Simulation summary

WMoSTe3 (P3m1, No. 156) (-1.2% biaxial strain in the (0001) plane) was studied in LDA, where its hole eff. mass (directional harmonic avg.) equals 1.371 mₑ.